Calculations on TlLaSnCl6 (space group P-31c) with r2SCAN+rVV10 yield a per-atom electron population of the occupied Tl(6s) states of 2.0, an occupied Tl 6s band centre relative to the VBM of -3.44 eV, a per-atom electron population of the occupied Tl(6p) states of 0.7, a per-atom electron population of the occupied La(5d) states of 1.5, a per-atom electron population of the occupied La(4f) states of 0.2 and an occupied La 4f band centre relative to the VBM of -2.12 eV.
With r2SCAN, we obtain for Ga<sub>2</sub>PdY<sub>8</sub> (space group C2/m, #12) a per-atom electron population of the occupied Ga(4p) states of 2.6 and a Ga 4p-band center vs. E<sub>F</sub> (occupied states) of -1.71 eV.
With r2SCAN+rVV10, we obtain for TlRb<sub>2</sub>CsCl<sub>6</sub> (space group R-3, #148) a per-atom electron population of the occupied Tl(6p) states of 1.3, a per-atom electron population of the occupied Cl(3p) states of 5.6 and an occupied Cl 3p band centre relative to the VBM of -0.66 eV.
With r2SCAN+U, we obtain for Cu2PdF6 (space group C2/c) a per-atom electron population of the occupied Cu(3d) states of 9.1, an occupied Cu 3d band centre relative to the VBM of -4.54 eV, a per-atom electron population of the occupied Pd(4d) states of 8.4, an occupied Pd 4d band centre relative to the VBM of -1.45 eV, a per-atom electron population of the occupied F(2p) states of 5.7 and an occupied F 2p band centre relative to the VBM of -4.77 eV.
Calculations on Zn<sub>2</sub>Ni<sub>5</sub>La<sub>5</sub> (space group C2/m, #12) with r2SCAN yield a per-atom electron population of the occupied Zn(3d) states of 9.9 and a Zn 3d-band center vs. E<sub>F</sub> (occupied states) of -7.39 eV.
With r2SCAN+rVV10, we obtain for C<sub>20</sub>H<sub>14</sub>Br<sub>4</sub>N<sub>6</sub>O<sub>6</sub> (space group P-1, #2) a per-atom electron population of the occupied C(2p) states of 2.5, an occupied C 2p band centre relative to the VBM of -5.34 eV, a per-atom electron population of the occupied H(1s) states of 0.6, an occupied H 1s band centre relative to the VBM of -6.47 eV, a per-atom electron population of the occupied O(2p) states of 4.7 and an occupied O 2p band centre relative to the VBM of -4.28 eV.
With r2SCAN, we obtain for ZnRh<sub>5</sub>Ni<sub>2</sub>Y<sub>2</sub> (space group P4/mbm, #127) a per-atom electron population of the occupied Y(4d) states of 2.1, an Y 4d-band center vs. E<sub>F</sub> (occupied states) of -2.71 eV, a per-atom electron population of the occupied Ni(3d) states of 8.8, a Ni 3d-band center vs. E<sub>F</sub> (occupied states) of -2.01 eV, a per-atom electron population of the occupied Rh(4d) states of 8.4 and a Rh 4d-band center vs. E<sub>F</sub> (occupied states) of -2.38 eV.
With r2SCAN, we obtain for Sn<sub>2</sub>IrLa<sub>3</sub> (space group Pnma, #62) a per-atom electron population of the occupied Sn(5s) states of 1.4, a Sn 5s-band center vs. E<sub>F</sub> (occupied states) of -7.28 eV, a per-atom electron population of the occupied Sn(5p) states of 2.9 and a Sn 5p-band center vs. E<sub>F</sub> (occupied states) of -1.82 eV.